Simulation summary

## Na16SbSe15 (space group P3m1)
optB88-vdW results
highest spin magnetic moment among all atomic sites: 0.215 Bohr magnetons